r2SCAN+rVV10 run on single K adatom on free-standing pristine graphene, TS for passing through the sheet finished: distance from the sheet's mid-plane = 0.02 Å, Bader charge of K = 0.76 e, Hirshfeld moment of K = 0.18 μB, net spin moment = 3 μB, shortest K-C distance = 2.29 Å, deformation energy of the sheet = 15.39 eV
PBEsol ΔSCF on r2SCAN+rVV10 geometries run on pristine rhodium (111) substrate, C atom (bonded to 2 H and 2 C; C-C 1.51 to 1.52 Å) of intact adsorbed BuSH, surface coverage 1.01 nm⁻² (remark: not checked against measurements; at best metastable, as a reacted form is lower) finished: core-level C 1s binding-energy shift (relative to C bonded to 2 H and 2 C in gaseous BuSH, 1.52 and 1.53 Å from its heavy neighbours, after adding the adsorbate-free surface's work function) = -0.75 eV
harmonic transition-state theory on rev-vdW-DF2 run on cyclo[CH2CHCHCHCH2CHCHCH]* → cyclo[CH2CHCHCHCHCHCHCH]* + H* on θ-CuAl2(001) with Al termination (remark: this method missed its lab check on barriers) finished: log10 of the forward rate constant in s⁻¹ (200 °C) = 3.0, log10 of the forward rate constant in s⁻¹ (300 °C) = 4.9, log10 of the forward rate constant in s⁻¹ (400 °C) = 6.2, log10 of the backward rate constant in s⁻¹ (300 °C, per site at unit coverages) = 6.9
r2SCAN run on amorphous indium gallium oxide with an atomic In:Ga ratio of 1:5, Ga atom (bonded to 4 O; 2.25 Å from the defect) at interstitial H (charge -1; as H on metal; nearest metals Ga at 1.7 Å, Ga at 1.8 Å, Ga at 2.3 Å, Ga at 2.8 Å and In at 3.3 Å) (remark: such values missed their lab check; a learned potential made the glass; usually not the lowest form at this charge; the sign means little, as η is near 1) finished: quadrupole coupling C_Q of ⁷¹Ga = 15.7 MHz, field-gradient asymmetry η = 0.92
transition-state theory on rev-vdW-DF2//r2SCAN+rVV10 run on bare W(110), HfI4 adsorbed on a full inhibitor layer of 3-hexyne (bound by hexyne → C6H9* + ½ H2; 3.4 per nm²), less one molecule per cell,, 1.48 nm² cell, gas at 10 Pa (remark: not checked against measurements; with estimated vibrations) finished: log10 of the equilibrium fractional coverage by the intact molecule, ignoring reactions (250 °C) = -8.4
RPBE//rev-vdW-DF2 run on the reaction IrCl* → Ir* + Cl* on Ir(111) precovered with 5.8 I per nm², 1.03 nm² cell finished: activation barrier from the adsorbed reactant = 0.74 eV, reverse activation barrier from the separately adsorbed products = 0.82 eV, energy of the transition state less that on the clean surface, both relative to the gas = -0.18 eV
BEEF-vdW on rescaled rev-vdW-DF2 geometries run on Si in place of one Ni atom 0.7 Å below the Si-terminated NiSi2(111) surface (remark: the same calculation in rev-vdW-DF2 missed its lab check on pure metals) finished: substitution energy (Si taken from solid Si, Ni returned to ferromagnetic solid Ni) = 2.15 eV, segregation energy (from the like site 3.8 Å deep, negative if this site is favored) = -0.68 eV
PBE0-D3(BJ)//ωB97X-D3(BJ) run on gas-phase ion-pair formation e⁻ + InHEt2 → InHEt⁺ + C2H5⁻ + e⁻ (remark: not checked against measurements) finished: thermochemical threshold energy at 0 K = 8.84 eV
HSE06 on r2SCAN geometries run on amorphous In-Ga-Zn oxide (In:Ga:Zn = 3:1:2), O atom (bonded to 1 Ga and 2 Zn; to 2 Ga and 2 Zn without the defect; 2.43 Å from the defect) at interstitial H (charge -1; as a hydroxyl; nearest metals Zn at 2.4 Å, Zn at 2.4 Å, In at 2.6 Å, In at 2.7 Å and In at 2.9 Å) (remark: such values missed their lab check; a learned potential made the glass; the structure isn't a minimum in HSE06; it may ionize in a larger cell; metals trap two of the electrons, and in HSE06 such forms are almost never as stable as charge +1; includes a lasting rearrangement of the glass; the sign means little, as η is near 1) finished: quadrupole coupling C_Q of ¹⁷O = -3.53 MHz
a collision-limit estimate on PBE0-D3(BJ) run on the gas-phase reaction ReCl(CO)5 → ReCl(CO)4 + CO (remark: not checked against measurements) finished: log10 of an upper bound on the high-pressure rate constant in s⁻¹ (200 °C) = 4.1, log10 of an upper bound on the high-pressure rate constant in s⁻¹ (300 °C) = 6.6, log10 of an upper bound on the high-pressure rate constant in s⁻¹ (400 °C) = 8.3
a collision-limit estimate on ωB97M-V//PBE0-D3(BJ) run on gas-phase reaction GeCl3(NEt2) → GeCl2(NEt2) + Cl (remark: not checked against measurements) finished: log10 of an upper bound on the high-pressure rate constant in s⁻¹ (200 °C) = -23.3, log10 of an upper bound on the high-pressure rate constant in s⁻¹ (300 °C) = -16.2, log10 of an upper bound on the high-pressure rate constant in s⁻¹ (400 °C) = -11.2
binary-encounter-Bethe (BEB) theory on Hartree-Fock orbitals with an ωB97M-V threshold run on gaseous SiHBr2, name: dibromosilyl radical (remark: not checked against measurements) finished: peak total electron-impact ionization cross section = 11.3 Å², electron energy at the peak of the ionization cross section = 60 eV